Simulation summary

Rb2Hf2O5 (space group C2/m), (0 0 1)-oriented surface by DFT (r2SCAN) → ionization energy 4.66 eV
Pt7AuO15F (space group P3_1) by B3LYP → average volume per atom 10.5 Å³/atom
La3Ga5GeO14 (space group P321) by DFT (r2SCAN) → average volume per atom 13.0 Å³/atom
Tl3CaCdTa3O14 (space group C2/c) by DFT (PBEsol) → magnetic moment 0.00 μB/atom
Nb3Sn2C2 (space group R-3m), (0001) surface by the study of adsorption in HSE06 (starting from r²SCAN's structures) → HSE06 adsorption energy of CO -0.02 eV
RbAgZrTeSe2 (space group Cmcm) by r²SCAN+rVV10 → magnetic moment 0.00 μB/atom
GdHO (gadolinium oxyhydride) (space group Pnma), neutral Gd monovacancy, μ_Gd at the Gd-rich limit by DFT (r2SCAN) → defect formation enthalpy ΔHf 7.25 eV
TiV2Au2C2 (space group R-3m), (0001)-oriented surface by DFT (r2SCAN) → surface energy 0.94 J m-2
LiNd3CuHf(SO4)4(TeO3)4 (space group P1) by r²SCAN+U → average volume per atom 14.2 Å³/atom
La2NbVO6 (space group P2_1/c), neutral O monovacancy by DFT (r2SCAN) → M_tot(with vacancy) − M_tot(pristine) 0.00 μ_B
MgBe2(PO4)2 (space group P21/c) by DFT (r2SCAN) → bulk elastic modulus 102 GPa
SnNb2AsO7F (space group Pc) by r²SCAN+rVV10 → average volume per atom 13.6 Å³/atom